Simulation summary

Task: estimate the PBE+D3(BJ) result for a neutral iodine-site vacancy in antimony selenide iodide (space group Pnma, No. 62) (24-atom supercell, elemental reference states).
Answer: formation energy 2.27 eV

Task: estimate the GGA-PBE result for a neutral Cu interstitial in Ga4P3N (space group P-43m) (32-atom cell, from the pure elements).
Answer: formation energy 1.24 eV

Task: estimate the SevenNet-l3i5 (machine-learned potential) result for a neutral antimony-site vacancy (3-fold site) in a sheet of Sb<sub>2</sub>STe<sub>2</sub> (35-atom supercell, elemental reference states).
Answer: formation energy 0.38 eV

Q: What does r²SCAN+rVV10 give for a neutral sulfur-site vacancy (next to 1 Ge and 2 Sn) in SnGeSSe (space group Pm, No. 6) (32-atom supercell, elemental reference states)?
A: The formation energy is 2.60 eV.

Task: estimate the r²SCAN result for a neutral titanium-site vacancy in Ti<sub>3</sub>Co<sub>3</sub>GeSi<sub>2</sub> (space group P31m, No. 157) (27-atom supercell, elemental reference states).
Answer: formation energy 3.14 eV

Q: What does r²SCAN give for a neutral nitrogen-site vacancy (next to 3 Hf and 3 Ti) in HfTi<sub>2</sub>N<sub>3</sub> (space group P-3m1, No. 164) (24-atom supercell, elemental reference states)?
A: The formation energy is 3.35 eV.

Q: What does MACE-MPA-0 (machine-learned potential) give for a neutral oxygen-site vacancy (site 3 of 3) in a sheet of H<sub>2</sub>Al<sub>2</sub>SO<sub>3</sub> (32-atom supercell, elemental reference states)?
A: The formation energy is 4.40 eV.

Q: What does r²SCAN give for neutral oxygen in an interstitial position in BaPtP (space group P2<sub>1</sub>3, No. 198) (24-atom supercell, elemental reference states) (remark: doubtful: it includes the strain energy of another functional's geometry)?
A: The formation energy is -2.84 eV.

Task: estimate the SevenNet-l3i5 (machine-learned potential) result for a neutral calcium-site vacancy (site 2 of 2) in Ca<sub>3</sub>PbF<sub>8</sub> (space group P4/mmm, No. 123) (24-atom supercell, elemental reference states).
Answer: formation energy 10.98 eV

Task: estimate the GGA-PBEsol result for a neutral phosphorus-site vacancy in GaAlNP (space group P3m1, No. 156) (36-atom supercell, elemental reference states).
Answer: formation energy 1.53 eV

Q: What does GGA-PBEsol give for a neutral Li interstitial in Ga3AlN4 (space group P3m1) (under +3% of biaxial strain in the (0001) plane, 32-atom cell, from the pure elements)?
A: The formation energy is 2.29 eV.

Q: What does GGA-PBE give for a neutral I vacancy in CsRbI2 (space group R-3m) (28-atom cell, from the pure elements)?
A: The formation energy is 3.66 eV.

Q: What does GGA-PBEsol give for a neutral cadmium-on-tin antisite defect in CdZnSnO<sub>4</sub> (space group Imma, No. 74) (28-atom supercell, elemental reference states)?
A: The formation energy is 4.41 eV.

Q: What does GGA-PBE give for a neutral silicon-site vacancy in ZrMoSi (space group Fmmm, No. 69) (24-atom supercell, elemental reference states)?
A: The formation energy is 3.16 eV.

Task: estimate the GGA-PBE result for a neutral magnesium-on-copper antisite defect in Mg<sub>3</sub>Cu<sub>3</sub>As<sub>4</sub> (space group P-43m, No. 215) (40-atom supercell, elemental reference states).
Answer: formation energy -0.81 eV

Q: What does GGA-PBEsol give for a neutral bismuth-site vacancy in bismuth oxysulphide (space group I4/mmm, No. 139) (25-atom supercell, elemental reference states)?
A: The formation energy is 4.97 eV.

Q: What does GGA-PBE give for neutral interstitial nitrogen in ordered Sc<sub>0.5</sub>Al<sub>0.5</sub>N (space group R-3m, No. 166) (32-atom supercell, elemental reference states) (remark: doubtful)?
A: The formation energy is 3.48 eV.

Task: estimate the r²SCAN result for neutral lithium in an interstitial position in In<sub>2</sub>AlGaS<sub>6</sub> (space group R3, No. 146) (30-atom supercell, elemental reference states) (remark: doubtful: it includes the strain energy of another functional's geometry).
Answer: formation energy -0.73 eV

Q: What does GGA-PBE give for a neutral tungsten-site vacancy (6-fold site) in CuGaW<sub>2</sub>O<sub>8</sub> (space group P2, No. 3) (24-atom supercell, elemental reference states) (remark: doubtful)?
A: The formation energy is 11.54 eV.

Q: What does DFT-LDA give for a neutral silicon-site vacancy in CaAl<sub>2</sub>Si<sub>2</sub> (space group P-3m1, No. 164) ((0001) biaxial strain ε = +1%, 30-atom cell, relative to the pure elements) (remark: doubtful: it includes the strain energy of another functional's geometry)?
A: The formation energy is 1.96 eV.

Task: estimate the GGA-PBEsol result for a neutral cobalt-on-silicon antisite defect in CoNiSi<sub>4</sub> (space group P4/mmm, No. 123) (24-atom supercell, elemental reference states).
Answer: formation energy 1.38 eV

Task: estimate the vdW-DF result for a neutral magnesium-site vacancy (site 2 of 3) in ordered Mg<sub>0.5</sub>Zn<sub>0.5</sub>Se (space group P3m1, No. 156) (36-atom supercell, elemental reference states) (remark: doubtful: it includes the strain energy of another functional's geometry).
Answer: formation energy 4.81 eV

Q: What does r²SCAN give for a neutral gallium-on-indium antisite defect in ordered In<sub>0.25</sub>Ga<sub>0.75</sub>N (space group P6<sub>3</sub>mc, No. 186) (48-atom supercell, elemental reference states)?
A: The formation energy is -1.13 eV.

Task: estimate the r²SCAN+SOC result for a neutral iridium-site vacancy in LaIrSi<sub>3</sub> (space group I4mm, No. 107) (25-atom supercell, elemental reference states) (remark: doubtful: it includes the strain energy of another functional's geometry).
Answer: formation energy 3.99 eV